r2SCAN+rVV10 gives hexagonal Ba3Co(CN)3 in P63/m, No. 176 an elongation of the Wulff shape of 1.24, a degree of flatness of the equilibrium particle shape of 1, an area fraction of the dominant facet family in the Wulff shape of 67 %, an area-averaged γ of the equilibrium crystal shape (ECS) of 0.67 J m⁻², a formation energy ΔE_f for a 5 nm crystallite of -0.641 eV/atom and a Wadell sphericity of the Wulff polyhedron of 0.874. r2SCAN+rVV10 predicts that orthorhombic Zn2TaN3 in Pmc21, No. 26 has a B_0 of 129 GPa. hybrid DFT (HSE06) gives tetragonal ordered Mg0.25Hg0.25Zn0.5S in I-4, No. 82 a theoretical lowest direct bandgap of 2.61 eV. DFT (r2SCAN) gives Pr3InC in Pm-3m (remark: 4f levels left out) a theoretical band gap of 0.00 eV. r2SCAN+U gives tetragonal Ba5Ca4Y4Mn4O21 in I4/m, No. 87 a magnetic moment of 0.00 μ_B/atom. r2SCAN+U+rVV10 gives orthorhombic potassium tetrafluorocuprate(II) in Cmce, No. 64 (remark: the magnetic order is undecided) a magnetic moment of 0.14 μ_B/atom. rev-vdW-DF2 predicts that trigonal Bi3Te4 in P-3m1, No. 164 has a magnetic moment of 0.00 μ_B/atom. hybrid DFT (HSE06) gives cubic RhSbS in P213, No. 198 a theoretical band gap of 1.54 eV.